First-principles data

Pb5S4Se (C2/m), (010) surface, 8.6 Å film
functional: RPBE
VBM depth below vacuum: 4.56 eV

rhombohedral OsRuFe6C8 (R3)
functional: vdW-DF-cx
remark: doubtful: it includes the strain energy of another functional's geometry
ΔEf: 0.49 eV/atom

trigonal zirconium ditelluride (P-3m1), neutral Te-site vacancy, under -0.75% of biaxial strain in the (0001) plane, 27-atom cell
functional: PBE+D3(BJ)
mean outward NN displacement Δr around the defect: 0.245 Å
max. displacement of host atoms: 0.249 Å

tetragonal HfVO4 (I41md)
functional: DFT (PBE)
cell parameter a: 6.683 Å
lattice parameter c: 6.132 Å
mass density: 7.118 g/cm3
average nearest-neighbor distance: 1.952 Å
minimum atomic pair distance r_min: 1.915 Å

karrooite (magnesium dititanate) (Cmcm), (001) surface plane, 4.9 Å film
functional: DFT (PBE)
calculated minimum direct energy gap: 3.097 eV
experiment: bulk MgTi2O5 (Cmcm): band gap = 3.6 eV (298 K)

trigonal Sc2GaN3 (P-3m1), neutral Ga-site vacancy, 24-atom cell
functional: DFT-LDA
remark: doubtful
total spin moment ms of the cell: 0.124 Bohr magnetons
maximum site-projected spin moment: 0.014 Bohr magnetons

HfZrN2 (P-6m2)
functional: DFT (PBEsol)
DOS near EF (about ±0.2 eV): 0.258 states/eV per atom
G_VRH: 164.8 GPa
Hill-averaged Young's modulus: 411.9 GPa
elastic constant C11: 528.6 GPa
elastic constant C12: 152.8 GPa
elastic constant C13: 135.5 GPa

InAl4As4Sb (Imm2), (010) surface, 8.2 Å film
functional: DFT-LDA
average nearest-neighbor distance: 2.466 Å
film thickness measured between the outermost atomic centers: 6.927 Å
minimum atomic pair distance r_min: 2.410 Å

monoclinic HfZrTi2O8 (Pm), neutral Ti-site vacancy (site 1 of 2), 24-atom cell
functional: DFT (PBEsol)
remark: doubtful
maximum site-projected spin moment: 0.804 Bohr magnetons

triclinic BaSr3In4O10 (P1)
functional: SevenNet-0 (machine-learned potential)
average volume per atom: 16.6 Å³ per atom

hexagonal W2AlN (P63/mmc), N-site O, 1 in 8
functional: DFT (PBE)
DOS near EF (about ±0.4 eV): 0.581 states/eV per atom

orthorhombic iron diarsenide (100) surface (Pnnm), 15.8 Å film
functional: SCAN
remark: doubtful
vacuum work function: 4.87 eV

monoclinic ordered GeS0.5Se0.5 (P21/m)
functional: GLLB-SC
hole effective mass (harmonic mean over directions): 0.531 m₀

γ-TiCu (P4/nmm), neutral Ti-site vacancy, 32-atom cell
functional: DFT (PBE)
remark: doubtful: the result may have an error that comes from the set-up or the analysis
mean outward NN displacement Δr around the defect: -0.066 Å

trigonal CaMg2Bi2 (0001) surface (P-3m1), 22.8 Å film
functional: PW91
electron affinity (EA): 2.88 eV

orthorhombic InAlPSb (Pmm2), neutral Sb-site vacancy, 32-atom cell, from the pure elements
functional: DFT-LDA
remark: doubtful: it includes the strain energy of another functional's geometry
formation enthalpy: 2.37 eV

B2 MgY (110) surface (Pm-3m), 16.1 Å film
functional: DFT (PBE)
average nearest-neighbor distance: 3.258 Å
film thickness measured between the outermost atomic centers: 13.59 Å
minimum atomic pair distance r_min: 3.215 Å

Cd2Zn3S4Se (R3m), (11-20) surface, 5.9 Å film
functional: DFT (PBEsol)
E_surf: 0.45 J/m2

hexagonal lanthanum oxide (0001) surface (P-3m1), 6.0 Å film
functional: HSE06@PBE
VBM depth below vacuum: 6.66 eV

orthorhombic TiRe (Cmmm)
functional: PET-OMAD-S (machine-learned potential)
ΔEf: -0.33 eV/atom

B1 lead telluride, Te-site Se, 1 in 16
functional: revTPSS
remark: doubtful: it includes the strain energy of another functional's geometry
ΔE_sub: -0.25 eV

orthorhombic FePtNi (Imm2)
functional: DFT (PBE)
cell parameter a: 2.678 Å
b: 3.621 Å
lattice parameter c: 8.023 Å
mass density: 13.22 g/cm3
average nearest-neighbor distance: 2.596 Å
minimum atomic pair distance r_min: 2.578 Å

monoclinic manganese phosphorus triselenide (C2/m), atomically thin sheet, 2 layers
functional: DFT-LDA
total magnetic moment per atom: 0.90 μB/atom

trigonal HgZnSeTe (11-20) surface (P3m1), 12.9 Å film
functional: PBEsol+D3(BJ)
VBM depth below vacuum: 5.31 eV